DFT results

a mean-field microkinetic model on optB88-vdW//rev-vdW-DF2 (worse than guessing on published processes) predicts that thermal ALD, film: Al3Ti, starting surface: Al3Ti(110), Al-terminated, pulse sequence: TiI4, AlCl3, H2 (doses: 10 Pa for 2 s then 100 Pa for 10 s then 100 Pa for 10 s, with 5 s purges) (remark: this model missed its lab check; saturation is unsure, as dense layers rebuild the surface; etching; that may be false, as this functional puts deposition too far uphill; the amount may depend on the film's assumed reach) has a net Al growth per cycle (300 °C) of -7.8 atoms/nm², a net Ti growth per cycle (300 °C) of -2.6 atoms/nm², a net Al growth per cycle (400 °C) of -11 atoms/nm² and a net Ti growth per cycle (400 °C) of -3.8 atoms/nm².
RPBE//r2SCAN+rVV10 gives the ligand transfer F* + GaCl3 → Cl* + GaFCl2, which hands Cl to a top Ga atom (originally bonded to 3 F and 2 O) on fluorinated β-phase Ga2O3(010) with 11.6 F per square nanometre (1.37 nm² supercell) (remark: not checked against measurements; the surface is metastable, as it has a lower form) an adsorption energy before reaction (negative if bound) of -0.47 eV and a reaction energy (from the separated reactants to the adsorbed products, before desorption) of -0.12 eV.
PBE0-D3(BJ) predicts that gaseous Pb(OiPr)2 has a shortest Pb-O distance (centre to ligand) of 2.067 Å, a longest Pb-O distance (centre to ligand) of 2.090 Å, an intrinsic atomic orbital charge on the central Pb of 0.96 e and a Bader charge on the central Pb of 1.23 e.
transition-state theory on HSE06-D3(BJ)//r2SCAN+rVV10 with a ωB97M-V cluster correction gives the reaction SiH2I2(g) → SiH2I* + I* (dissociative adsorption) at two bonded surface atoms (bare Ge and bare Ge) on Ge(110) with H termination away from the reaction site (1.36 nm² supercell) (remark: r2SCAN+rVV10 missed its lab check on barriers) a log10 of the rate of crossing the barrier in s⁻¹ (from the gas at 1 Torr, per free site, 300 °C) of 3.5, a log10 of the rate of crossing the barrier in s⁻¹ (from the gas at 1 Torr, per free site, 400 °C) of 3.0, a log10 of the rate of crossing the barrier in s⁻¹ (from the gas at 1 Torr, per free site, 500 °C) of 2.6, a log10 of the rate constant of crossing the barrier in s⁻¹ (from the adsorbed state, 300 °C) of 9.9, a log10 of the rate constant of crossing the barrier in s⁻¹ (from the adsorbed state, 400 °C) of 10.2 and a log10 of the rate constant of crossing the barrier in s⁻¹ (from the adsorbed state, 500 °C) of 10.4.
transition-state theory on rev-vdW-DF2//r2SCAN+rVV10 (no better than guessing on published processes) predicts that the initial uptake of Hf(NO3)4 after the inhibitor acetic acid (100 Pa; a full layer wherever it stays) on bare W(110) vs. amorphous Si3N4 (4.3 nm⁻² NH2, 4.3 nm⁻² NH) (10 Pa precursor partial pressure) (remark: this method missed its lab check on sticking probabilities; first steps on ideal surfaces, not a film's selectivity; one patch of a glass that a learned potential made; the slab has a lower form; this approach missed its lab check on selectivity; uptake on Si3N4 is rough; uptake on W(110) is rough) has a log10 of the uptake rate on W(110) over that on Si3N4 (150 °C) of 15.2, a log10 of the uptake rate on W(110) over that on Si3N4 (250 °C) of 12.5 and a log10 of the uptake rate on W(110) over that on Si3N4 (350 °C) of 10.6.
transition-state theory on rev-vdW-DF2//r2SCAN+rVV10 predicts that the reaction O-H* + HfCl4 → O-HfCl3* + HCl at a full inhibitor layer of bis(dimethylamino)dimethylsilane (bound by SiMe2(NMe2)2 + H* → SiC4H12N* + C2H7N; 1.8 per nm²), less one molecule per cell, on a-Al2O3 slab with 7.2 surface OH per nm² (10 Pa gas pressure, 1.11 nm² cell) (remark: not checked against measurements; one patch of a glass that a learned potential made; the slab has a lower form; with estimated vibrations) has a Arrhenius activation energy of the reaction from the adsorbed state (250 °C) of 0.93 eV, a log10 of the rate constant of the reaction from the adsorbed state in s⁻¹ (250 °C) of 4.1, a log10 of the reverse rate constant in s⁻¹ (250 °C) of 11.7 and a log10 of the reaction probability per collision (250 °C) of 0.0.
HSE06 gives Br on S's site in free-standing monolayer 1T-ZrS2 a most stable charge with Fermi level in mid gap of 1 e, a highest stable charge of 1 e and a lowest stable charge of 0.00 e.
r2SCAN+rVV10 gives the band of the C-H stretch of CH3 bonded to N (the lower in wavenumber of 2 such; 2 modes per cell) at the reacting site after the step N-H* + SiMe3(NMe2) → N-SiMe2(NMe2)* + CH4 on β-Si3N4(0001) with 6.0 NH2/nm² and 6.0 NH/nm² (1.5 nm² surface cell) (remark: such values missed their lab check in r2SCAN+rVV10; the product may have lower forms) a harmonic wavenumber (intensity-weighted mean) of 2926 cm-1, an anharmonic wavenumber (Morse estimate) of 2800 cm-1 and a harmonic wavenumber with D in place of H of 2110 cm-1.
r2SCAN-D4//ωB97X-D3(BJ) gives the gas-phase silylation reaction Al(N(CH3)2)3 + SiH4 → Al(N(CH3)2)2(SiH3) + HN(CH3)2 (remark: not checked against measurements) an activation enthalpy at 298 K (from separated reactants, singlet path) of 81.8 kJ/mol.
HSE06 on r2SCAN geometries gives a Ga atom (bonded to 4 O; 2.85 Å from the defect) at interstitial H (charge -1; as a hydroxyl; nearest metals In at 2.5 Å, In at 2.8 Å, In at 2.8 Å, Ga at 2.8 Å and Zn at 2.9 Å) in In-Ga-Zn oxide (amorphous, 10:1:1 metal atomic ratio) (remark: such values missed their lab check; a learned potential made the glass; it may ionize in a larger cell; metals trap two of the electrons, and in HSE06 such forms are almost never as stable as charge +1; includes a lasting rearrangement of the glass; the sign means little, as η is near 1) a quadrupole coupling C_Q of ⁷¹Ga of -22.6 MHz.
ωB97X-D3(BJ) gives gaseous AlMe3(OMe2) (name: (dimethyl ether)trimethylaluminium) a Al-C distance (center to ligand) of 1.975 Å, a Al-O distance of 2.020 Å, a C-Al-C angle of 117 degrees and a C-Al-O angle of 100 degrees.
PBE0-D3(BJ)//ωB97X-D3(BJ) gives the gas-phase ion-pair formation e⁻ + Mo(NtBu)2F2 → Mo(NtBu)F2⁻ + NtBu⁺ (rearranged) + e⁻ (remark: not checked against measurements) a thermochemical threshold energy at 0 K of 9.26 eV.
rev-vdW-DF2 gives CF3 adsorbed on Rh(111) precovered with 6.0 O per nm² (1.01 nm² cell) (remark: this method missed its lab check on clean surfaces) a formation energy (against HF(g), CH4(g) and H2(g)) of 2.23 eV and a change in adsorption energy from the clean surface (positive if weaker) of 0.13 eV.
transition-state theory on rev-vdW-DF2//r2SCAN+rVV10 gives the reaction BuNH2 → C4H10N* + H* (by N-H scission; BuNH2 = butylamine) on clean (110) surface of molybdenum (10 Pa gas pressure, 1.12 nm² cell) (remark: this method missed its lab check on sticking probabilities; with estimated vibrations) a log10 of the rate constant of the reaction from the adsorbed state in s⁻¹ (250 °C) of 7.3.
PBEsol gives an isolated Cu adatom on Ir(111) covered with 0.25 ML of O (remark: the same calculation in r2SCAN+rVV10 missed its lab check on metal adatoms; the added element's arrangement is assumed) an adsorption energy from the free atom (negative if bound) of -3.194 eV.
scalar-relativistic r2SCAN gives a pair of neutral Zr and Xe atoms in vacuum (lowest-energy electronic solution found) a highest occupied orbital energy (0.8 Å apart) of -3.52 eV, a highest occupied orbital energy (0.9 Å apart) of -3.50 eV, a highest occupied orbital energy (1 Å apart) of -3.30 eV, a highest occupied orbital energy (1.1 Å apart) of -3.40 eV, a highest occupied orbital energy (1.2 Å apart) of -3.70 eV and a highest occupied orbital energy (1.3 Å apart) of -3.57 eV.
r2SCAN-D4//ωB97X-D3(BJ) gives the gas-phase reaction CH3CH2SH + SiH(NH2)3 → H2 + Si(NH2)3(SCH2CH3) (second reactant: a molecular model of a hydride on nitride; surface modeled: silicon nitride) (remark: not checked against measurements) a reaction enthalpy at 298 K of -61.7 kJ/mol.
ωB97M(2)//PBE0-D3(BJ) predicts that the gas-phase reaction Pt(CH3)3Cp → Pt(CH3)2 + cyclo[CH(CH3)CHCHCHCH] (remark: the same calculation in ωB97M-V missed its lab check on main-group barriers) has an activation enthalpy at 298 K (one step) of 193.2 kJ/mol.
rev-vdW-DF2//r2SCAN+rVV10 predicts that SiH2(NEt2)2 adsorbed on hydroxylated monoclinic HfO2(-111), with 2.3 terminal OH and 2.3 bridging OH per nm² (molecularly adsorbed at 0.57 per nm²) (remark: not checked against measurements) has an adsorption energy (negative if bound) of -0.94 eV.
Measurements on NiSi (Pnma) find a work function of 4.82 eV. RPBE//rev-vdW-DF2 predicts that the (010) surface plane of NiSi (nickel monosilicide) (space group Pnma) (axes: 5.2 × 3.4 × 5.6 Å) (remark: not checked against measurements) has a work function of 4.7 eV.
RPBE//rev-vdW-DF2 gives an adlayer of TiCp on Si-terminated TiSi(210) (axes b < c < a) (0.97 nm² cell) (remark: not checked against measurements; the program warned about an electronic state) a mean formation energy per adsorbate (3.1 per nm², against Ti(s), CH4(g) and H2(g)) of 5.65 eV.
LDA predicts that tetragonal (P42/nmc) ZrO2 with Ba on 3.12% of the cation sites and compensating vacancies on 1.56% of the O sites (stress-free, one quasi-random Zr31BaO63 cell) (remark: not checked against measurements) has a shortest edge of the pseudocubic cell of 5.056 Å, a middle edge of the pseudocubic cell of 5.056 Å and a longest edge of the pseudocubic cell of 5.128 Å.
PBEsol on r2SCAN+rVV10 geometries gives the short-circuited W(110)/Pca2_1-Hf0.5Zr0.5O2(001)/W(110) heterostructure (8 cation planes thick, ordered alloy, bcc W strained to fit the film, abrupt single-domain model, polarization counted from cubic fluorite, with 1/6 O removed for each outermost cation at its top interface) (remark: not checked against measurements; such voltages were far off in lab checks, mostly with the wrong sign) a built-in voltage (top electron barrier minus bottom, at zero displacement field) of -0.08 V.
HSE06 on r2SCAN+rVV10 geometries predicts that the (010) 180° DW in polar Pca21-phase Hf0.857La0.071Ta0.071O2 (tetragonal pattern flipped at the wall, polar layers unshifted, local structure as in the Pbca phase, one random solid-solution snapshot, N = 168 sites) (remark: not checked against measurements) has a wall energy of -29 mJ/m² and a mean barrier for the wall to move one step, held flat (with oxygen crossing the cation plane) of 316 mJ/m².